First-principles data

Within r2SCAN+D3(BJ), a 2D sheet of ZrSeHI (bilayer, parallel stacking, Se over H) (remark: doubtful) is found to have a CBM depth below vacuum of 2.6 eV.
Within DFT-PBEsol, SrYO2I (I4mm) is found to have a volume of 22 Å³/atom.